Computed values

individual Ag atom on the (100) surface of Cu / r2SCAN+rVV10 (remark: this method missed its lab check on barriers) / hopping diffusion barrier in the easiest direction 0.438 eV
single Cu adatom on W(110) with 0.25 ML Ti substituted into the top layer / PBEsol (remark: not checked against measurements; the added element's arrangement is assumed) / hopping diffusion barrier in the easiest direction 0.526 eV
individual P atom on the (110) surface of Mo / RPBE (remark: the same calculation in r2SCAN+rVV10 missed its lab check on barriers) / hopping diffusion barrier in the easiest direction 0.775 eV
a single Ru adatom on Ru(0001) with Mg in a quarter of its top layer / PBEsol (remark: not checked against measurements; the added element's arrangement is assumed) / hopping diffusion barrier in the easiest direction 1.925 eV / barrier for exchange with a surface atom 2.413 eV
single Ru adatom on Ta(110) with 0.25 ML Pt substituted into the top layer / PBEsol (remark: not checked against measurements; the added element's arrangement is assumed) / hopping diffusion barrier in the easiest direction 1.071 eV / barrier for exchange with a surface atom 0.897 eV
single Cu adatom on Co(0001) with 0.25 ML Si substituted into the top layer / RPBE (remark: not checked against measurements; the added element's arrangement is assumed) / hopping diffusion barrier in the easiest direction 0.088 eV
lone Ir adatom on an Ni-doped Ir(111) surface (1/4 of top-layer sites substituted) / r2SCAN+rVV10 (remark: not checked against measurements; the slab's magnetism may be an artefact; the added element's arrangement is assumed) / hopping diffusion barrier in the easiest direction 0.623 eV